Compound	Case	Method	Minimum nonbonded Si(ads)···H(surf) distance [Å]
SiHMe3 adsorbed on Si(100)-(2×1), with one H on each dimer atom	coverage 0.85 per nm², intact	r2SCAN+rVV10	3.08